Calculated properties

In4B3Sb3As4 (#160) was studied in vdW-DF-C09 (remark: doubtful: it includes the strain energy of another functional's geometry), where its enthalpy of formation equals 0.29 eV atom⁻¹.